DFT results

crystal	space group	functional	bulk modulus [GPa]
Ba$_{2}$PbTiO$_{6}$	Fm-3m, No. 225	DFT-PBEsol	147